DFT results

## additional C atom in a-TiN, one amorphous cell, energetically most favourable site, Ti 2.00 Å, Ti 2.11 Å, Ti 2.12 Å, Ti 2.16 Å, Ti 2.51 Å nearby
r2SCAN meta-GGA results
remark: a most stable site has a host atom moved to another place, and a lower one may have been missed; a learned potential made the glass
C Bader charge: -1.82 e
approximate partial volume of C: 4.1 Å^3
largest shift in a host atom's position (one nitrogen atom): 4.19 angstrom

## p(2×2)-O/Ir(111) (0.25 ML, fcc hollow), C atom (in C4H12N2Si; bonded to 3 H and N; one of 4 alike) of reacted SiH2(NMe2)2 (split into C4H12N2Si (on Ir and O), H (on O) and H (on Ir)), surface coverage 0.98 nm⁻²
r²SCAN on r²SCAN+rVV10 geometries results
remark: other products may be lower; the hole is probably overscreened in this small cell
atoms-in-molecules (AIM) charge on C with the core vacancy present and its charge counted: -0.77 e
ΔN_Bader of the adsorbate (core-hole state minus ground state, overestimates charge transfer): 0.52

## dried amorphous SiO2 surface with strained, exposed Si and a free OH density of 1.4 nm⁻², C atom (bonded to 2 H and 2 C; C-C 1.52 to 1.54 Å) of intact adsorbed (benzene)(1,3-cyclohexadiene)ruthenium, surface coverage 0.69 nm⁻²
r²SCAN on r²SCAN+rVV10 geometries results
remark: one small patch, and a learned potential made the glass; the surface is metastable, as it has a lower form
C Bader charge (ground state): 0.02 e
atoms-in-molecules (AIM) charge on C with the core vacancy present and its charge counted: -1.05 e
ΔN_Bader of the adsorbate (core-hole state minus ground state, overestimates charge transfer): 0.09

## bare (110) face of InP, C atom (in CH3O; bonded to 3 H and O) of the adsorbed product of the step MeOH → OMe* + H* (MeOH dissociates at a bond to H), surface coverage 0.68 nm⁻²
r²SCAN on r²SCAN+rVV10 geometries results
remark: the product may have lower forms
C Bader charge (ground state): 0.51 e
atoms-in-molecules (AIM) charge on C with the core vacancy present and its charge counted: -0.54 e
ΔN_Bader of the adsorbate (core-hole state minus ground state, overestimates charge transfer): 0.20

## hydroxylated m-ZrO2(-111) slab with 4.5 bridge-bonded OH per nm² of surface, C atom (bonded to 3 H and C) of intact adsorbed MeCHO, surface coverage 0.75 nm⁻²
r²SCAN on r²SCAN+rVV10 geometries results
remark: a bond of the surface opens
C Bader charge (ground state): 0.04 e
atoms-in-molecules (AIM) charge on C with the core vacancy present and its charge counted: -1.11 e
ΔN_Bader of the adsorbate (core-hole state minus ground state, overestimates charge transfer): 0.19

## 4H-SiC (space group P63mc), F on C's site next to Ti on Si's site, 4H polytype, charge +1, on the C site with 4 Si at 1.88 to 1.90 Å and the Si site with 4 C at 1.88 to 1.89 Å, atom: C with 3 Si at 1.86 to 1.88 Å and 1 Ti at 1.98 Å, 2.0 Å from the defect
r2SCAN meta-GGA results
net Bader charge on C in the ground state: -2.47 e
Bader charge difference Δq of C (defective minus pristine crystal): 0.26 e

## bare TiN(100), C atom (bonded to H and 2 C, and to Ti of the surface) of intact adsorbed MgCp2, coverage 0.86 per nm²
r²SCAN on r²SCAN+rVV10 geometries results
remark: partly dissociated, with a bond stretched by over 18%
C Bader charge (ground state): -0.23 e
atoms-in-molecules (AIM) charge on C with the core vacancy present and its charge counted: -1.30 e
ΔN_Bader of the adsorbate (core-hole state minus ground state, overestimates charge transfer): 0.52

## bare Ge(100) p(2×2) surface with tilted dimers, C atom (bonded to 3 H and N; one of 8 alike) of intact adsorbed Sn(NMe2)4, surface coverage 0.78 nm⁻²
r²SCAN on r²SCAN+rVV10 geometries results
remark: at best metastable, as a reacted form is lower; less sure, as electrons probably drifted into a level that the hole pulls down
atoms-in-molecules (AIM) charge on C with the core vacancy present and its charge counted: -0.76 e
ΔN_Bader of the adsorbate (core-hole state minus ground state, overestimates charge transfer): 0.35

## hydroxylated anatase TiO2(001), with 4.7 terminal OH per nm², C atom (bonded to 2 O and C) of intact adsorbed EtCOOH, coverage 0.78 per nm²
r²SCAN on r²SCAN+rVV10 geometries results
remark: the real surface's full reconstruction is left out; less sure, as electrons probably drifted into a level that the hole pulls down
atoms-in-molecules (AIM) charge on C with the core vacancy present and its charge counted: 0.49 e
ΔN_Bader of the adsorbate (core-hole state minus ground state, overestimates charge transfer): 0.23

## hexagonal titanium silicide Ti5Si3 (space group P6_3/mcm, No. 193), interstitial carbon (C_i) diffusion, C at the maximum of the energy profile for [001] diffusion, neighboring 3 Ti
r2SCAN meta-GGA results
Bader charge on C: -1.62 e
V_Bader(C): 15.4 Å^3

## adsorbate-free Cu (100) facet, C atom (in CH3; bonded to 3 H, and to 2 Cu of the surface; one of 2 alike) of reacted InMe3 (split into CH3In (on Cu) and 2 × CH3 (on Cu)), surface coverage 0.99 nm⁻²
r²SCAN on r²SCAN+rVV10 geometries results
remark: other products may be lower
C Bader charge (ground state): -0.35 e
atoms-in-molecules (AIM) charge on C with the core vacancy present and its charge counted: -1.18 e
ΔN_Bader of the adsorbate (core-hole state minus ground state, overestimates charge transfer): 0.72

## fluorinated (-111) surface of monoclinic HfO2 with 18.3 F atoms per nm², C atom (in CH4, which has no bond to the surface; bonded to 4 H) of reacted AlHMe2 (split into CH3Al (on F) and CH4 (with no bond to the surface)), surface coverage 0.76 nm⁻²
r²SCAN on r²SCAN+rVV10 geometries results
remark: the surface is metastable, as it has a lower form; other products may be lower
C Bader charge (ground state): 0.02 e
atoms-in-molecules (AIM) charge on C with the core vacancy present and its charge counted: -1.15 e
ΔN_Bader of the adsorbate (core-hole state minus ground state, overestimates charge transfer): 0.04

## Si0.5Ge0.5(100)-(2×1), with one Cl on each dimer atom, C atom (in CH3; bonded to 3 H, and to Ge of the surface) of reacted GaMe3 (split into C2H6ClGa (with Cl from the slab, on Cl) and CH3 (on Ge)), coverage 0.82 per nm²
r²SCAN on r²SCAN+rVV10 geometries results
remark: one random arrangement of the alloy; other products may be lower
C Bader charge (ground state): -0.39 e
atoms-in-molecules (AIM) charge on C with the core vacancy present and its charge counted: -1.23 e
ΔN_Bader of the adsorbate (core-hole state minus ground state, overestimates charge transfer): 0.47

## adsorbate-free Ru (0001) facet, C atom (bonded to 3 H and C; C-C 1.50 Å; one of 2 alike) of intact adsorbed (3-aminopropyl)triethoxysilane, surface coverage 0.63 nm⁻²
r²SCAN on r²SCAN+rVV10 geometries results
C Bader charge (ground state): -0.04 e
atoms-in-molecules (AIM) charge on C with the core vacancy present and its charge counted: -1.12 e
ΔN_Bader of the adsorbate (core-hole state minus ground state, overestimates charge transfer): 0.38
range (max − min) of C 1s shifts over like atoms in the initial-state approximation: 0.13 eV

## pristine β-Ga2O3(010), C atom (in C2H5; bonded to 3 H and C) of reacted ZnEt2 (split into C2H5Zn (on Ga and O) and C2H5 (on Ga)), surface coverage 0.73 nm⁻²
r²SCAN on r²SCAN+rVV10 geometries results
remark: the surface is metastable, as it has a lower form; other products may be lower
C Bader charge (ground state): 0.02 e
atoms-in-molecules (AIM) charge on C with the core vacancy present and its charge counted: -1.09 e
ΔN_Bader of the adsorbate (core-hole state minus ground state, overestimates charge transfer): 0.24

## bare hexagonal La2O3(0001), C atom (bonded to 3 H and Si; one of 6 alike) of intact adsorbed SiMe3(NHSiMe3), coverage 0.83 per nm²
r²SCAN on r²SCAN+rVV10 geometries results
remark: a little less sure, as it converged slowly
atoms-in-molecules (AIM) charge on C with the core vacancy present and its charge counted: -1.37 e
ΔN_Bader of the adsorbate (core-hole state minus ground state, overestimates charge transfer): 0.09

## wurtzite ZnO(10-10) face after fluorination to 11.9 F atoms per nm², C atom (in C2H6Ga; bonded to 3 H and Ga; one of 2 alike) of reacted GaMe3 (split into C2H6Ga (on F and O) and CH3 (on Zn)), surface coverage 0.75 nm⁻²
r²SCAN on r²SCAN+rVV10 geometries results
remark: the surface is metastable, as it has a lower form; other products may be lower
C Bader charge (ground state): -0.38 e
atoms-in-molecules (AIM) charge on C with the core vacancy present and its charge counted: -1.21 e
ΔN_Bader of the adsorbate (core-hole state minus ground state, overestimates charge transfer): 0.14

## adsorbate-free Co (0001) facet, C atom (in C4O4W; bonded to O and W; one of 3 alike) of the adsorbed product of the step W(CO)5* → W(CO)4* + CO* (earlier: W(CO)6 dissociates at its bond to CO), surface coverage 1.19 nm⁻²
r²SCAN on r²SCAN+rVV10 geometries results
remark: the product may have lower forms
C Bader charge (ground state): 0.90 e
atoms-in-molecules (AIM) charge on C with the core vacancy present and its charge counted: 0.25 e
ΔN_Bader of the adsorbate (core-hole state minus ground state, overestimates charge transfer): 0.92
range (max − min) of C 1s shifts over like atoms in the initial-state approximation: 0.14 eV

## adsorbate-free Ta (110) facet, C atom (in C14H17Ru; bonded to H, 2 C and Ru; one of 4 alike) of reacted Ru(EtCp)2 (split into C14H17Ru (on Ta) and H (on Ta)), surface coverage 0.81 nm⁻²
r²SCAN on r²SCAN+rVV10 geometries results
remark: other products may be lower
C Bader charge (ground state): -0.10 e
range (max − min) of C 1s shifts over like atoms in the initial-state approximation: 0.28 eV

## (NH2 + H)/Si(100)-(2×1) (one pair per dimer, all NH2 on one side of the row), C atom (bonded to 3 H and C; one of 2 alike) of intact adsorbed AlMe2(OiPr), surface coverage 0.85 nm⁻²
r²SCAN on r²SCAN+rVV10 geometries results
C Bader charge (ground state): -0.03 e
atoms-in-molecules (AIM) charge on C with the core vacancy present and its charge counted: -1.11 e
ΔN_Bader of the adsorbate (core-hole state minus ground state, overestimates charge transfer): 0.07

## bare TiSi2 (001) substrate (C54 phase), C atom (in C3H8N; bonded to 2 H, N and C) of reacted Ti(NEtMe)4 (split into C9H24N3Ti (on Si and Ti) and C3H8N (on Ti)), surface coverage 0.64 nm⁻²
r²SCAN on r²SCAN+rVV10 geometries results
remark: the thin slab distorts; the surface is metastable, as it has a lower form; other products may be lower
C Bader charge (ground state): 0.37 e
atoms-in-molecules (AIM) charge on C with the core vacancy present and its charge counted: -0.74 e
ΔN_Bader of the adsorbate (core-hole state minus ground state, overestimates charge transfer): 0.55

## bare θ-TaN(0001), ending in Ta, C atom (in C3H7O; bonded to H, O and 2 C) of reacted iPrOH (split into C3H7O (on Ta) and H (on Ta)), coverage 1.12 per nm²
r²SCAN on r²SCAN+rVV10 geometries results
remark: the surface is metastable, as it has a lower form; other products may be lower
C Bader charge (ground state): 0.37 e
atoms-in-molecules (AIM) charge on C with the core vacancy present and its charge counted: -0.68 e
ΔN_Bader of the adsorbate (core-hole state minus ground state, overestimates charge transfer): 0.47

## Au (space group Fm-3m), interstitial C at the coherent twin boundary on (111)
r²SCAN (VASP) results
Bader charge of C at the lowest-energy site in the fault: -0.3 e
minimum C–Au separation for the most stable site within the fault: 2.031 angstrom
Q_Bader(C), far from the fault: -0.3 e
minimum C–Au distance far from the fault plane: 2.034 angstrom
defect relaxation volume away from the fault, in the bulk-like region: 13.8 Å^3

## bare (100) face of MgO, C atom (bonded to H, O and 2 C) of intact adsorbed AlMe2(OiPr), surface coverage 0.71 nm⁻²
r²SCAN on r²SCAN+rVV10 geometries results
C Bader charge (ground state): 0.65 e
atoms-in-molecules (AIM) charge on C with the core vacancy present and its charge counted: -0.51 e
ΔN_Bader of the adsorbate (core-hole state minus ground state, overestimates charge transfer): 0.10